First-principles data

Crystal; Space group; Theory; Result
BaCa2Si6; Immm; DFT-r2SCAN; "5p orbital population per Ba atom (occupied states) 6.0; Ba 5p-band center vs. EF (occupied states) -14.33 eV; 3p orbital population per Si atom (occupied states) 3.3; Si 3p-band center vs. EF (occupied states) -3.50 eV"
LiCuSnO4; C2/m, no. 12; DFT-r2SCAN; "2p orbital population per O atom (occupied states) 5.0; VBM-referenced center of mass of the occupied O 2p partial DOS -2.82 eV"
MgIn4Bi2; Cmmm, no. 65; r²SCAN+rVV10; "5s orbital population per In atom (occupied states) 1.3; In 5s-band center vs. EF (occupied states) -4.90 eV; 5p orbital population per In atom (occupied states) 1.9; 6s orbital population per Bi atom (occupied states) 1.8; Bi 6s-band center vs. EF (occupied states) -10.67 eV; 6p orbital population per Bi atom (occupied states) 3.3"
La3Au3Zn8; Immm, no. 71; DFT-r2SCAN; "5d orbital population per La atom (occupied states) 2.9; La 5d-band center vs. EF (occupied states) -2.39 eV; 4f orbital population per La atom (occupied states) 0.2; La 4f-band center vs. EF (occupied states) -1.73 eV; 5d orbital population per Au atom (occupied states) 9.7; Au 5d-band center vs. EF (occupied states) -4.89 eV"
C6H16Br2GeP2; C2/c, no. 15; r²SCAN+rVV10; "4s orbital population per Ge atom (occupied states) 1.8; VBM-referenced center of mass of the occupied Ge 4s partial DOS -5.84 eV; 4p orbital population per Ge atom (occupied states) 2.2; 2p orbital population per C atom (occupied states) 3.5; 3p orbital population per P atom (occupied states) 2.8; 1s orbital population per H atom (occupied states) 0.6"
Fe2HfF8; I-42m, no. 121; r²SCAN+U; "3d orbital population per Fe atom (occupied states) 6.1; VBM-referenced center of mass of the occupied Fe 3d partial DOS -3.27 eV; 5d orbital population per Hf atom (occupied states) 1.4; VBM-referenced center of mass of the occupied Hf 5d partial DOS -6.56 eV; 2p orbital population per F atom (occupied states) 5.6; VBM-referenced center of mass of the occupied F 2p partial DOS -5.31 eV"
Na3ScCr2S6; C2/m; DFT-r2SCAN; "3d orbital population per Sc atom (occupied states) 1.6; 3d orbital population per Cr atom (occupied states) 4.6; VBM-referenced center of mass of the occupied Cr 3d partial DOS -1.87 eV; 3p orbital population per S atom (occupied states) 4.9; VBM-referenced center of mass of the occupied S 3p partial DOS -2.35 eV"
Ba3YIn4; P4/mmm, no. 123; DFT-r2SCAN; "5p orbital population per In atom (occupied states) 2.5; In 5p-band center vs. EF (occupied states) -1.29 eV"
C14H15ClN2; P21, no. 4; r²SCAN+rVV10; "3p orbital population per Cl atom (occupied states) 5.1; VBM-referenced center of mass of the occupied Cl 3p partial DOS -3.61 eV"
SrCu2Ga2Al; Cmcm, no. 63; DFT-r2SCAN; "3d orbital population per Cu atom (occupied states) 9.7; Cu 3d-band center vs. EF (occupied states) -3.70 eV; 4s orbital population per Ga atom (occupied states) 1.2; Ga 4s-band center vs. EF (occupied states) -6.76 eV; 4p orbital population per Ga atom (occupied states) 2.7; Ga 4p-band center vs. EF (occupied states) -3.02 eV"
Na2MnIr2S6; C2/m; DFT-r2SCAN; "3d orbital population per Mn atom (occupied states) 5.2; VBM-referenced center of mass of the occupied Mn 3d partial DOS -3.58 eV; 5d orbital population per Ir atom (occupied states) 7.5; VBM-referenced center of mass of the occupied Ir 5d partial DOS -2.59 eV; 3p orbital population per S atom (occupied states) 4.6; VBM-referenced center of mass of the occupied S 3p partial DOS -3.57 eV"
Ba3Pd4Ge4; Immm, no. 71; DFT-r2SCAN; "5p orbital population per Ba atom (occupied states) 6.0; Ba 5p-band center vs. EF (occupied states) -13.47 eV; 4d orbital population per Pd atom (occupied states) 9.4; Pd 4d-band center vs. EF (occupied states) -3.14 eV; 4s orbital population per Ge atom (occupied states) 1.6; Ge 4s-band center vs. EF (occupied states) -8.49 eV"
C11H8HgI3N3O; C2/m, no. 12; r²SCAN+rVV10; "2p orbital population per N atom (occupied states) 3.4; VBM-referenced center of mass of the occupied N 2p partial DOS -5.13 eV; 1s orbital population per H atom (occupied states) 0.6; VBM-referenced center of mass of the occupied H 1s partial DOS -6.26 eV; 5p orbital population per I atom (occupied states) 5.3; VBM-referenced center of mass of the occupied I 5p partial DOS -1.68 eV"
Ce3PdIn11; P4/mmm, no. 123; DFT-r2SCAN; "5s orbital population per In atom (occupied states) 1.1; In 5s-band center vs. EF (occupied states) -5.39 eV; 5p orbital population per In atom (occupied states) 1.8; In 5p-band center vs. EF (occupied states) -2.82 eV"
CuCm2(SO4)2(TeO3)2; P-1; r²SCAN+U; "2p orbital population per O atom (occupied states) 4.9; VBM-referenced center of mass of the occupied O 2p partial DOS -3.00 eV"
La3Pd3Zn8; Immm, no. 71; DFT-r2SCAN; "3d orbital population per Zn atom (occupied states) 10; Zn 3d-band center vs. EF (occupied states) -7.41 eV"
Ti8IrSi2; C2/m, no. 12; DFT-r2SCAN; "3d orbital population per Ti atom (occupied states) 3.0; Ti 3d-band center vs. EF (occupied states) -1.57 eV; 5d orbital population per Ir atom (occupied states) 7.9; Ir 5d-band center vs. EF (occupied states) -3.55 eV; 3p orbital population per Si atom (occupied states) 3.2; Si 3p-band center vs. EF (occupied states) -3.15 eV"
Ba2Ag4SnSb3; P-4m2, no. 115; r²SCAN+rVV10; "5p orbital population per Sn atom (occupied states) 3.0; Sn 5p-band center vs. EF (occupied states) -2.66 eV; 5s orbital population per Sb atom (occupied states) 1.7; Sb 5s-band center vs. EF (occupied states) -9.31 eV; 5p orbital population per Sb atom (occupied states) 4.2; Sb 5p-band center vs. EF (occupied states) -2.52 eV"
BaCu3Pd4O12; Im-3; r²SCAN+U; "5p orbital population per Ba atom (occupied states) 5.9; Ba 5p-band center vs. EF (occupied states) -10.23 eV; 3d orbital population per Cu atom (occupied states) 9.2; Cu 3d-band center vs. EF (occupied states) -3.60 eV; 4d orbital population per Pd atom (occupied states) 7.9; Pd 4d-band center vs. EF (occupied states) -4.08 eV"
Zr6RuSe2; P-62m, no. 189; DFT-r2SCAN; "4d orbital population per Zr atom (occupied states) 3.1; Zr 4d-band center vs. EF (occupied states) -1.95 eV; 4d orbital population per Ru atom (occupied states) 7.3; Ru 4d-band center vs. EF (occupied states) -2.76 eV; 4p orbital population per Se atom (occupied states) 4.4; Se 4p-band center vs. EF (occupied states) -5.59 eV"
Ba2GaBiAs; P21/m, no. 11; r²SCAN+rVV10; "5p orbital population per Ba atom (occupied states) 6.0; Ba 5p-band center vs. EF (occupied states) -13.96 eV; 4s orbital population per Ga atom (occupied states) 1.3; Ga 4s-band center vs. EF (occupied states) -6.66 eV; 4p orbital population per Ga atom (occupied states) 2.3; 6s orbital population per Bi atom (occupied states) 1.7"
CaW2O(PO4)2; Pnma; r²SCAN+U; "5d orbital population per W atom (occupied states) 3.9; VBM-referenced center of mass of the occupied W 5d partial DOS -2.94 eV; 3p orbital population per P atom (occupied states) 1.0; VBM-referenced center of mass of the occupied P 3p partial DOS -7.74 eV; 2p orbital population per O atom (occupied states) 5.1; VBM-referenced center of mass of the occupied O 2p partial DOS -5.39 eV"
Mg2Pt2Ga3; C2/m, no. 12; DFT-r2SCAN; "5d orbital population per Pt atom (occupied states) 9.1; Pt 5d-band center vs. EF (occupied states) -4.05 eV; 4s orbital population per Ga atom (occupied states) 1.2; Ga 4s-band center vs. EF (occupied states) -6.91 eV; 4p orbital population per Ga atom (occupied states) 2.5; Ga 4p-band center vs. EF (occupied states) -3.89 eV"
C21H14N2O3; P21, no. 4; r²SCAN+rVV10; "2p orbital population per C atom (occupied states) 2.7; VBM-referenced center of mass of the occupied C 2p partial DOS -5.31 eV; 1s orbital population per H atom (occupied states) 0.7; VBM-referenced center of mass of the occupied H 1s partial DOS -6.10 eV; 2p orbital population per O atom (occupied states) 4.4; VBM-referenced center of mass of the occupied O 2p partial DOS -4.65 eV"
Sr2IBrF2; P4mm, no. 99; r²SCAN+rVV10; "5p orbital population per I atom (occupied states) 5.7; VBM-referenced center of mass of the occupied I 5p partial DOS -0.87 eV; 4p orbital population per Br atom (occupied states) 5.7; VBM-referenced center of mass of the occupied Br 4p partial DOS -1.44 eV; 2p orbital population per F atom (occupied states) 5.8; VBM-referenced center of mass of the occupied F 2p partial DOS -3.98 eV"
NaSbBr2F4; P42/m, no. 84; DFT-r2SCAN; "5s orbital population per Sb atom (occupied states) 0.9; VBM-referenced center of mass of the occupied Sb 5s partial DOS -8.78 eV; 5p orbital population per Sb atom (occupied states) 1.1; VBM-referenced center of mass of the occupied Sb 5p partial DOS -4.74 eV; 4p orbital population per Br atom (occupied states) 5.3; VBM-referenced center of mass of the occupied Br 4p partial DOS -0.88 eV"
Sc2Mg3In; Fmmm; DFT-r2SCAN; "3d orbital population per Sc atom (occupied states) 2.0; Sc 3d-band center vs. EF (occupied states) -1.05 eV; 5s orbital population per In atom (occupied states) 1.5; In 5s-band center vs. EF (occupied states) -5.79 eV; 5p orbital population per In atom (occupied states) 3.4; In 5p-band center vs. EF (occupied states) -2.15 eV"
La5InGe2; I4/mcm; DFT-r2SCAN; "5d orbital population per La atom (occupied states) 2.0; La 5d-band center vs. EF (occupied states) -1.52 eV; 4f orbital population per La atom (occupied states) 0.1; La 4f-band center vs. EF (occupied states) -1.07 eV; 5s orbital population per In atom (occupied states) 1.2; In 5s-band center vs. EF (occupied states) -5.16 eV"
Co2NiPt8; C2/m, no. 12; DFT-r2SCAN; "3d orbital population per Co atom (occupied states) 7.6; Co 3d-band center vs. EF (occupied states) -2.81 eV; 3d orbital population per Ni atom (occupied states) 8.7; Ni 3d-band center vs. EF (occupied states) -2.01 eV; 5d orbital population per Pt atom (occupied states) 9.0; Pt 5d-band center vs. EF (occupied states) -3.57 eV"
Hf2MoCo; P4/mmm, no. 123; DFT-r2SCAN; "5d orbital population per Hf atom (occupied states) 3.0; Hf 5d-band center vs. EF (occupied states) -1.95 eV; 4d orbital population per Mo atom (occupied states) 5.5; Mo 4d-band center vs. EF (occupied states) -1.53 eV; 3d orbital population per Co atom (occupied states) 7.8; Co 3d-band center vs. EF (occupied states) -1.92 eV"
BaCa2Ga2Al3; P63/mmc; DFT-r2SCAN; "5p orbital population per Ba atom (occupied states) 5.9; Ba 5p-band center vs. EF (occupied states) -14.19 eV; 4s orbital population per Ga atom (occupied states) 1.4; Ga 4s-band center vs. EF (occupied states) -5.86 eV; 4p orbital population per Ga atom (occupied states) 2.9; Ga 4p-band center vs. EF (occupied states) -2.05 eV"
Sc3IrGa3Si2; P-62m, no. 189; DFT-r2SCAN; "4p orbital population per Ga atom (occupied states) 2.3; Ga 4p-band center vs. EF (occupied states) -4.29 eV; 3p orbital population per Si atom (occupied states) 3.1; Si 3p-band center vs. EF (occupied states) -3.57 eV"